Computed values

α-GaN, Zn–Zn defect pair (Zn_Ga–Zn_Ga), charge 0, spin 1, about Cs symmetry, nucleus: Ga with 4 N at 1.92 to 1.95 Å, 3.7 Å from the atom with the most spin, mean of 2 alike by r2SCAN on HSE06 geometries (remark: probably depends on the cell's size; the isotropic part lacks core polarization; in a test radical the isotropic part was over 25% off the all-electron value) → isotropic ⁶⁹Ga hyperfine coupling a -24.0 MHz, axial ⁶⁹Ga hyperfine coupling b (A∥ = a + 2b) 0.50 MHz